Task: estimate the hybrid DFT (HSE06) result for the rhombohedral Y$_3$C$_2$(11$\bar{2}$0) surface in #166 (5.4 Å thin film).
Answer: density of states within about 0.2 eV of the Fermi level 0.189 states/eV per atom

Task: estimate the BEEF-vdW result for a neutral vacancy on the Ge sublattice ($\mathrm{v_{Ge}}$) in cubic V$_6$SnGe in #200 (32-atom host supercell, chemical potentials taken from the elemental phases).
Answer: formation energy 4.87 eV

Q: What does DFT (PBEsol) give for a Sb-for-Ge substitution ($\mathrm{Sb_{Ge}}$) in hexagonal Hf$_4$GeC$_2$Bi in #187 (on 1 of 4 sublattice sites)?
A: The density of states within about 0.4 eV of the Fermi level is 0.409 states/eV per atom.

Q: What does B1WC give for a Ga-for-Al substitution ($\mathrm{Ga_{Al}}$) (site 2 of 2) in triclinic ZnAl$_2$SeTe$_3$ in #1 (10% Ga substitution)?
A: The calculated widest gap near the Fermi level is 2.221 eV and the calculated gap between filled and empty levels is 2.221 eV.